Computed values

Compound & Space group & Case & Functional & Lattice strain perpendicular to the (0001) planes [%] \\
\hline
6H-silicon carbide & P6$_{3}$mc, hexagonal & (0001) plane strained biaxially by +1.5% & DFT (PBE) & -0.274 \\
ScGe$_{2}$SbTe$_{5}$ & P3m1, trigonal & (0001) plane strained biaxially by -1.6% & rVV10 & 1.314 \\
TaNbCN & R3m & +1% biaxial strain in the (0001) plane & DFT (PBEsol) & -0.785 \\
WMoSeTe3 & P3m1 & -0.5% biaxial strain in the (0001) plane & rev-vdW-DF2 & 0.235 \\